DFT results

formula, space group, system, method, remark, result, experiment
Ag7In3, P-1, "neutral vacant silver site (Va(Ag)) (site 1 of 4), 30-atom supercell, In-rich conditions", HSE06, doubtful: it includes the strain energy of another functional's geometry, ΔE_f 0.4 eV, -
B2La4N2O3, Cm, -, TPSS, -, mean density of states in a window of roughly ±0.4 eV centred on E_F 0.316 states/eV per atom, -
Au2Ga2MgSr, P-3m1, "(10-10)-oriented surface, 11.6 Å thick film", LDA, doubtful, mean density of states in a window of roughly ±0.2 eV centred on E_F 0.491 states/eV per atom, -
CoRuTaTi, Pmmm, "cobalt-site manganese (Mn(Co)), sublattice concentration 1/8", PBEsol, -, mean density of states in a window of roughly ±0.4 eV centred on E_F 0.799 states/eV per atom; spin polarization near the Fermi level 13.78 %; net spin magnetic moment per cell 10.39 μB; largest local spin magnetic moment μ_spin 1.274 μB, -
Ta3V3SiGe2, P-62m, -, PBEsol+DMFT, -, long-time d-shell moment in the paramagnet (maximum over sites) 0.588 μB; largest instantaneous d-shell magnetic moment 1.928 μB; quasiparticle mass enhancement factor m*/m_b 1.435, -
Pt3S2Se6Zr, P3m1, "neutral vacant platinum site (Va(Pt)) (site 2 of 3), 36-atom supercell, referenced to the pure elements", rev-vdW-DF2, -, ΔE_f 3.4 eV, -
wurtzite AlN, P63mc, "Ir substituting for Al, 1 in 24", GW (G0W0 from r²SCAN), -, calculated widest band gap in the vicinity of the Fermi level 2.415 eV; calculated electronic gap between occupied and empty levels 2.415 eV, "undoped AlN (2H, P63mc): band gap 6.2 eV (direct)"
BaCu2P4, Fddd, -, HSE12s, -, calculated band gap 0.0 eV, -
HfSe3Te3Zr2, P3m1, "tellurium-site bismuth (Bi(Te)) (site 3 of 3), sublattice concentration 1/12", r²SCAN+D3(BJ), -, mean density of states in a window of roughly ±0.4 eV centred on E_F 0.243 states/eV per atom, -
AsB5Ga2N6, Cm, "neutral vacant nitrogen site (Va(N)) (site 5 of 6), simulation box of 42 atoms", r²SCAN, -, max. displacement of host atoms 0.336 Å, -
CaIn3, P63/mmc, "neutral Ca vacancy, 24-atom cell, Ca-rich", LDA, doubtful: it includes the strain energy of another functional's geometry, ΔE_f 2.2 eV, -
Ta3NbP4, Imm2, "(100) surface, 8.2 Å film", HSEsol, -, work function φ 4.2 eV, -
GaMgNi2, P4/mmm, "(110)-oriented surface, 4.1 Å thick film", PBEsol+DMFT, -, long-time d-shell moment in the paramagnet (maximum over sites) 0.076 μB; largest instantaneous d-shell magnetic moment 0.939 μB; quasiparticle mass enhancement factor m*/m_b 1.316, -
MnRhSi, Pnma, -, LDA, -, mean density of states in a window of roughly ±0.4 eV centred on E_F 0.691 states/eV per atom; spin polarization near the Fermi level -22.67 %; largest local spin magnetic moment μ_spin 2.932 μB, -
Au2Nb3, I4/mmm, -, r²SCAN+SOC, doubtful: it includes the strain energy of another functional's geometry, heat of formation -0.2 eV atom⁻¹, -
MgO3V, Cmcm, -, PBEsol, -, G_Hill 34.61 GPa; VRH Young's modulus 94.40 GPa; largest local spin magnetic moment μ_spin 0.754 μB; Poisson's ratio (Hill) 0.364; longitudinal acoustic velocity (polycrystalline average) 7.400 km s⁻¹; polycrystalline transverse sound velocity 3.423 km s⁻¹, -